Crystal & Symmetry & System & Theory & Remark & Result \\
\hline
Y2Si2Se7 & C2/m & - & MACE-MPA-0 (machine-learned potential) & - & lowest zone-centre optic mode frequency (negative when imaginary) -95.91 1/cm \\
C14H24Sn2 & C2/m & at the lattice parameters of C14H24Ge2 & r²SCAN+D3(BJ) & doubtful & hole effective mass (harmonic mean over directions) 2.216 m₀ \\